[optB88-vdW//rev-vdW-DF2] surface reaction SiHCH3(ads) → SiCH3(ads) + H(ads) on C49-TiSi2(021) with Si termination (lattice parameters a < c < b) (remark: the same calculation in rev-vdW-DF2 missed its lab check): transition-state energy relative to the adsorbed reactant = 0.32 eV
[PBEsol on rescaled r2SCAN geometries] TiAl (P4/mmm), interstitial phosphorus atom, most stable site, P next to 4 Ti and 2 Al, P taken from PH3 with release of H2 (remark: not checked against measurements; run without spin, though r2SCAN would give the crystal moments): energy of solution ΔE_sol (ZPE not included) = 0.62 eV, zero-point-corrected dissolution energy (zero-point term from r²SCAN) = 0.47 eV
[r2SCAN+rVV10//rev-vdW-DF2] the reaction cyclo[C(CH2)CHCHCHCH]* → cyclo[C(CH)CHCHCHCH]* + H* on Ni-terminated δ-Ni2Si(100) (axes b < a < c) (remark: the same calculation in rev-vdW-DF2 missed its lab check): transition-state energy relative to the adsorbed reactant = 1.25 eV, TS energy vs. gas-phase reactant = -1.79 eV
[PBE0-D3(BJ)//ωB97X-D3(BJ)] gas-phase dissociation AcOnBu → nBu + OAc, parent molecule: butyl acetate (remark: not checked against measurements): bond strength (BDE, 0 K) = 3.58 eV
[DFT-r2SCAN] amorphous In-Ga-Zn oxide (In:Ga:Zn = 3:1:2), Zn atom (bonded to 5 O; 3.76 Å from the defect) at an O vacancy holding one H (charge -1; as H on metal; the missing O was bonded to 2 In and 2 Zn; nearest metals In at 1.3 Å, In at 1.7 Å, In at 2.8 Å, Zn at 3.8 Å and Ga at 3.8 Å) (remark: such values missed their lab check; a learned potential made the glass; metals trap two of the electrons, and in HSE06 such forms are almost never as stable as charge +1): C_Q(⁶⁷Zn) = 9.2 MHz, asymmetry η_Q of the quadrupole coupling tensor = 0.67
[HSE06-D3(BJ)//r2SCAN+rVV10] OH-terminated amorphous HfO2 (6.7 OH nm⁻²), inhibitor layer of acetic acid (bound by AcOH + OH* → C2H3O2* + H2O), 1.19 nm² cell (remark: r2SCAN+rVV10 missed its lab check on layers' densities and losses; one patch of a glass that a learned potential made): ΔE_rxn per added molecule, 5 → 5.9 nm⁻² = 0.11 eV, ΔE_rxn per added molecule, 5.9 → 6.7 nm⁻² = 0.25 eV
[HISS] absorbed moisture (a single H2O, molecular or as two -OH groups) in InGaZnO4 quenched to the amorphous state at 270 K/ps, at a site beside a void where it rests at charge 0 as two hydroxyls, with O bonded to Zn at 2.12 Å, In at 2.20 Å, In at 2.26 Å, and O bonded to Zn at 1.92 Å, In at 2.10 Å, Fermi level at the conduction band minimum, against water vapour (remark: a learned potential made the glass; not checked against measurements, and a related check on crystals missed; without dispersion; one site in one model): E_form, charge state 0 = -2.05 eV
[rev-vdW-DF2] interstitial C at the coincidence interface of Al-terminated θ-CuAl2(001) with two sheets of graphene, one solute atom per 1.08 nm², matched at 3:20 surface cells, rotated by 15°, graphene strained by 3.5% and -0.4% (remark: the same calculation in r2SCAN missed its lab check; an idealized interface, with no sites tried inside the graphene): free-surface minus interface segregation energy per solute atom (Rice-Wang, negative = embrittling), with the solute on the CuAl2 fracture surface = -0.03 eV
[harmonic transition-state theory on RPBE//rev-vdW-DF2] the reaction Nb(CH3)3Cl2* + H* → Nb(CH3)2Cl2* + CH4* on Si-terminated NbSi2(10-12) (remark: the surface itself rearranges): lg(k_rev/s⁻¹) at 300 °C, site-normalised, unit coverages = -10.0
[r2SCAN+rVV10//rev-vdW-DF2] gaseous Cl5Sb in the saturated vapor over solid Sb2Cl10 (SMILES [Cl][Sb-]1([Cl])([Cl])([Cl])[Cl+][Sb-]([Cl])([Cl])([Cl])([Cl])[Cl+]1), molecular crystal, space group P21/c, 4 formula units per primitive cell (remark: the same calculation in rev-vdW-DF2 missed its lab check on differences between like compounds; melting and decomposition are ignored): mol. frac. at temp. where VP is 1 Torr = 1
[ωB97M-V/SMD//B3LYP-D4] aqueous cleavage of the Si-O bond of SiH2(SiH3)-OH (a cluster model of silicon) by F⁻, 3 further explicit waters, etchant at 1 mol/L, associative path (remark: this method missed its lab check; rough, as its top isn't a saddle): overall free-energy barrier ΔG‡ (25 °C, largest climb from the reactants or any earlier minimum) = 83.0 kJ mol⁻¹, log10 of the Eyring rate constant per bond (s⁻¹) at 25 °C and 1 M etchant = -1.7, base-10 logarithm of the second-order rate constant per bond in L/(mol·s) from the Eyring equation at 25 °C and infinite dilution = -1.7
[PBE0-D3(BJ)] the gas-phase reaction Bi(iPr)Cl2 → BiCl2 + iPr: Bi-C bond distance to the departing ligand in the reactant complex = 2.265 Å, sum of Wiberg-Mayer bond orders to the leaving ligand = 0.89, relaxed force constant of the bond that breaks = 161 N/m, Σq_Bader over the atoms of the leaving ligand, reactant state = -0.20 e, unrelaxed electronic dissociation energy = 232 kJ mol⁻¹
[ωB97M-V//r2SCAN+rVV10] ZrCp(NMe2)3 adsorbed on AlN(0001), with NH2 on three in four of the top Al atoms and NH3 on the rest, coverage 1.00 per nm², intact (remark: not checked against measurements; the slab has an unscreened polarization field): adsorption energy E_ads (negative = exothermic) = -0.92 eV
[rev-vdW-DF2] single Zr_Al defect 4.7 Å beneath the Al-terminated (001) surface of θ-CuAl2 (remark: this method missed its lab check on pure metals): formation energy of substitutional Zr on the Al site (referenced to the elemental solids) = -0.52 eV
[HSE06 on r2SCAN+rVV10 geometries] Pca2_1 Hf0.5Zr0.5O2 (110) slab in vacuum (3 cation layers), polar axis c, Hf and Zr in alternate planes, bare (remark: not checked against measurements; it may have no barrier to the lower form; only metastable; the k-mesh can miss a band edge): ionization energy (IE) on the side with the higher vacuum energy = 5.83 eV, ionization potential (IP) at the face with the lower vacuum level = 5.80 eV, E_vac − E_CBM at the surface with the higher vacuum level = 1.63 eV, depth of the conduction band minimum below the lower of the two surface vacuum levels = 1.60 eV, calculated electronic band gap (counting any surface states) = 4.20 eV
[scalar-relativistic LDA] neutral Li atom interacting with a neutral Cs atom in vacuum, lowest electronic state found, head-on collision, by centre-of-mass energy (remark: not checked against measurements): distance of closest approach at 1 eV = 2.201 Å, distance of closest approach at 3 eV = 1.844 Å, distance of closest approach at 10 eV = 1.466 Å, distance of closest approach at 30 eV = 1.135 Å, distance of closest approach at 100 eV = 0.797 Å, distance of closest approach at 300 eV = 0.556 Å
[r2SCAN+rVV10] BPSG oxide with atomic ratios B/Si = 3/14 and P/Si = 2/14 (simulation cell Si28B6P4O75), one CO2 molecule, at one cell's lowest site, centred 2.8 Å from the nearest atom of the undisturbed glass, closest contact C to O 2.82 Å, at rest (remark: the glass is a bond-switching model): molecular Bader charge = -0.02 e, longest intramolecular bond length = 1.170 Å, Δr_max of the host atoms = 0.10 Å, E_strain (glass) = 0.02 eV
[r2SCAN+rVV10] shorted parallel-plate capacitor made of (0001)-oriented WZ Al0.75Sc0.25N and (111)-oriented, silicon-terminated NiSi2 electrodes, 8 cation planes thick, ordered alloy with zigzag chains of the rarer cation, fluorite-type NiSi2 strained to fit the film, abrupt single-domain model, at the interface that the polarization points toward (remark: not checked against measurements): interlayer spacing between the last cation layer of the film and the first electrode layer = 2.38 Å, buckling of the interfacial electrode plane = 0.02 Å, areal Bader charge density of the nearer half of the electrode = -4.38 e/nm², mean Bader charge on the outermost nitrogen atoms of the film = -2.26 e, maximum height of the film's N atoms above its outermost cation plane = -0.49 Å
[r2SCAN-D4//PBE0-D3(BJ)] gas-phase reaction SnMe3(OAc) → SnMe3 + OAc (remark: not checked against measurements): enthalpy of bond dissociation at 298 K = 366.5 kJ mol⁻¹
[PBEsol ΔSCF on HSE06 geometries] SiO2/Si0.75Ge0.25(001) strained to Si, Si atom (bonded to 3 Si at 2.27 to 2.38 Å and 1 Ge at 2.62 Å; 1.1 Å from the defect's centre; 2.5 Å into the Si0.75Ge0.25 from the interface) at a regular Si-Si bond (charge 0; 1.4 Å into the Si0.75Ge0.25 from the interface) in a stack (remark: atoms' shifts narrowly missed their lab check; one small model of the interface; the alloy is an ordered stand-in; atoms move off their sites; the frozen core made Si's shifts 12% too large in test molecules): defect-induced shift in the Si 2p binding energy of the same atom = -0.81 eV, Si 2p chemical shift due to initial-state effects, relative to the same atom in the defect-free system = -0.43 eV, final-state (screening) contribution to the Si 2p binding energy shift relative to the same atom in the defect-free structure = -0.38 eV
[DFT-r2SCAN] amorphous In-Zn oxide (In:Zn = 1:5), In atom (bonded to 6 O; to 5 O without the defect; 2.90 Å from the defect) at interstitial H (charge +1; as a hydroxyl; nearest metals Zn at 2.4 Å, In at 2.8 Å, Zn at 2.8 Å, Zn at 2.8 Å and In at 2.9 Å) (remark: not checked against measurements; a learned potential made the glass; includes a lasting rearrangement of the glass; without the cell's charged background, about 0.2 eV higher per unit of positive charge; with the core hole its sign may differ): In 1s BE shift (initial state only) vs. mean In BE of the defect-free film = 0.20 eV, change in the atom's initial-state In 1s binding energy on introducing the defect = 0.06 eV
[PBEsol + Landauer transport] N at the Σ5 (001) twist grain boundary in bcc Mo, interstitial, 1.01 solute atoms per nm² (remark: the same calculation in r2SCAN missed its lab check on pure metals' clean boundaries; may not be converged): solute-induced increase in specific grain boundary resistance = 0.020 fΩ m², area-normalized resistance = 1.09 fΩ m², 1 − T̄ (T̄ = mean electron transmission probability) = 58.2 %, Landauer conductance divided by cross-sectional area = 0.5317 ×10¹⁵ S/m²
[r2SCAN+rVV10] individual Fe atom on a free-standing graphene membrane with one C vacancy, its 3 undercoordinated neighbours replaced by N (remark: this method missed its lab check): binding energy at the most stable site, relative to the free atom (positive = bound) = 4.56 eV, saddle-point energy for permeation relative to the free atom = -2.95 eV, most favorable site energy measured from bulk iron = 0.33 eV, relative energy of the pass-through transition state (zero: Fe atom in its bulk) = 1.94 eV, energy at the most stable site relative to an adatom on the pristine sheet = -3.90 eV, relative energy of the pass-through transition state (zero: adatom on pristine sheet) = -2.29 eV
[DFT-r2SCAN] hexagonal GaN, oxygen–vacancy defect pair (O_N–V_N), in its lowest form at each charge (remark: not checked against measurements): lowest eigenvalue of the elastic dipole tensor in charge state +1, with the Fermi level at the VBM (positive for lattice expansion) = -4.4 eV, intermediate principal value of the elastic dipole tensor (positive = expansive) for charge state +1, Fermi level at the VBM = -3.2 eV, largest principal value of the elastic dipole tensor in charge state +1 with the Fermi level at the VBM (positive for lattice expansion) = 4.8 eV
[r2SCAN+rVV10] OH-terminated amorphous SiO2 (4.1 OH nm⁻²), reaction [CH3O3S]* + Ru(tmm)(CO)3 → [CH3O3S]Ru(tmm)(CO)2* + CO (Ru(tmm)(CO)3 = tricarbonyl(trimethylenemethane)ruthenium) at a full inhibitor layer of methanesulfonic acid (bound by MeSO3H + OH* → CH3SO3* + H2O; 3.4 per nm²), 1.45 nm² cell (remark: not checked against measurements; from a constrained structure, not a true saddle; one patch of a glass that a learned potential made; the slab has a lower form): ΔE_TS (vs. separated reactants) = 1.76 eV, activation energy from the adsorbed state = 2.43 eV
[binary-encounter-Bethe (BEB) theory on Hartree-Fock orbitals with an ωB97M-V threshold] gaseous IrH3, name: iridium trihydride (remark: not checked against measurements; its ionization threshold is unsure; Hartree-Fock's electronic state may differ from DFT's; may be too high, from the shift of the highest orbital): electron collisional ionisation rate coefficient in a Maxwellian plasma with kT_e = 2 eV = 5.5e-16 m³/s, electron collisional ionisation rate coefficient in a Maxwellian plasma with kT_e = 3 eV = 3.6e-15 m³/s, electron collisional ionisation rate coefficient in a Maxwellian plasma with kT_e = 5 eV = 1.9e-14 m³/s, electron collisional ionisation rate coefficient in a Maxwellian plasma with kT_e = 10 eV = 7.9e-14 m³/s
[ωB97M(2)//PBE0-D3(BJ)] the gas-phase reaction Mn2(CO)10 → 2 Mn(CO)5 (remark: not checked against measurements; far from the other functionals; the dimer is a loose pair): ΔH_diss(298 K) = 229.1 kJ mol⁻¹
[RPBE//r2SCAN+rVV10] bare Cu(111), inhibitor layer of p-toluidine (bound by toluidine → C7H8N* + ½ H2), 1.48 nm² cell (remark: r2SCAN+rVV10 missed its lab check on layers' densities and losses): ΔE_rxn per added molecule, 0 → 0.7 nm⁻² = 1.45 eV, ΔE_rxn per added molecule, 0.7 → 1.3 nm⁻² = 1.55 eV, ΔE_rxn per added molecule, 1.3 → 2 nm⁻² = 1.39 eV, ΔE_rxn per added molecule, 2 → 2.7 nm⁻² = 0.95 eV, ΔE_rxn per added molecule, 2.7 → 3.4 nm⁻² = 1.17 eV, ΔE_rxn per added molecule, 3.4 → 4 nm⁻² = 1.99 eV
[PBE0-D3(BJ)] the gas-phase reaction RhCp(CO)(PMe3) → RhCp(CO) + PMe3: Rh-P bond distance to the departing ligand in the reactant complex = 2.219 Å, sum of Wiberg-Mayer bond orders to the leaving ligand = 0.69, relaxed force constant of the bond that breaks = 219 N/m, Σq_Bader over the atoms of the leaving ligand, reactant state = 0.34 e, unrelaxed electronic dissociation energy = 275 kJ mol⁻¹
[r2SCAN+rVV10] vacancy-compensated La-doped Pca2₁ Hf0.5Zr0.5O2, La on 6.25% of cation sites and vacancies on 1.56% of O sites, clamped to the polar phase's (111) plane at +1% biaxial strain, in its own lowest orientation, one quasi-random Hf15Zr15La2O63 cell: ECN of La = 6.6, mean bond distance of La to its bonded neighbours = 2.402 Å, ECN of Hf = 6.7, mean bond distance of Hf to its bonded neighbours = 2.138 Å, ECN of Zr = 6.5, mean bond distance of Zr to its bonded neighbours = 2.146 Å
[rev-vdW-DF2] gaseous CuC5F6HN2 in the saturated vapor over solid Cu3(C5HF6N2)3 (C5HF6N2 has SMILES FC(F)(F)c1cc(C(F)(F)F)[n-]n1), molecular crystal, space group P-1, 2 formula units per primitive cell (remark: this method missed its lab check on differences between like compounds; melting and decomposition are ignored; this method overstates metal-organics' vapor pressures, on average over tenfold; a very soft mode may overstate the entropy and pressure; this functional's sublimation energies depend on the pseudopotentials): mol. frac. at temp. where VP is 1 Torr = 9.3e-21
[rev-vdW-DF2] single Bi atom on suspended single-layer 1H-TaS2 with one V_S in the top face, at the transition state for passing through: signed height from the midplane of the layer, positive above = -0.87 Å, Bader charge on the Bi atom = 0.02 e, Hirshfeld spin population of Bi, N↑ − N↓ = 0.00 Bohr magnetons, net spin moment = 0 Bohr magnetons, shortest bismuth–sulfur distance = 2.49 Å, shortest bismuth–tantalum distance = 2.73 Å